Task: estimate the r²SCAN result for the (111) surface plane of VSr3O6 (No. 36) (remark: may be polar).
Answer: surface energy γ 0.64 J/m^2

Q: What does r2SCAN+U give for the (10-14) surface plane of RuFeNi2O6 (No. 146) (remark: may be polar)?
A: The surface energy γ is 1.30 J/m^2.

Q: What does r2SCAN+rVV10 give for the (10-10) surface plane of Ru6MnMo (No. 187)?
A: The surface energy γ is 3.15 J/m^2.

Q: What does r2SCAN+rVV10 give for the (110) surface plane of CrCs8As14O4 (No. 5) (NSP calculation)?
A: The surface energy γ is 0.23 J/m^2.

Task: estimate the r²SCAN result for the (100) surface plane of V2CrO7 (No. 15).
Answer: surface energy γ 0.64 J/m^2

Q: What does r²SCAN give for the (11-1) surface plane of ReCaSiO5 (No. 15)?
A: The surface energy γ is 1.24 J/m^2.

Q: What does r²SCAN give for the (010) surface plane of LiK2CsGe2Si2 (No. 62)?
A: The surface energy γ is 0.34 J/m^2.

Q: What does r²SCAN give for the (11-20) surface plane of cesium cyanide (CsCN) (No. 160)?
A: The surface energy γ is 0.14 J/m^2.

Task: estimate the r2SCAN+rVV10 result for the (010) surface plane of BiZnNa (No. 62).
Answer: surface energy γ 0.49 J/m^2

Task: estimate the r2SCAN+rVV10 result for the (210) surface plane of BiNa (No. 123).
Answer: surface energy γ 0.46 J/m^2

Q: What does r2SCAN+rVV10 give for the (100) surface plane of VNb2Se9 (No. 11)?
A: The surface energy γ is 0.36 J/m^2.

Q: What does r2SCAN+rVV10 give for the (001) surface plane of TiPb9O11 (No. 75)?
A: The surface energy γ is 0.20 J/m^2.